Calculated properties

Task: estimate the HSE06 result for a Ge DB backed by three Ge atoms near the Ge(001)/GeO2 interface, interface model 2 (0.0 Å into the Ge from interface 2) (remark: one site in one model; this method failed its lab check on Si and SiC).
Answer: vertical charge transition level above the Ge VBM (charge 0 → -1) 0.44 eV, E_relax after vertical transition (0 → -1) 0.42 eV, vertical charge transition level above the Ge VBM (charge -1 → 0) -0.29 eV, E_relax after vertical transition (-1 → 0) 0.30 eV and ΔQ (0/-1) 4.5 amu^½ Å